At the HSE06 on r²SCAN geometries level, a Ga atom (bonded to 4 O at 1.83 to 1.87 Å) (the 2nd highest in coupling of 3 such) in Ga2O3 in the amorphous phase (defect-free, quenched sample 1) (remark: such values missed their lab check; a learned potential made the glass) shows a quadrupole coupling C_Q of ⁷¹Ga of -14.4 MHz.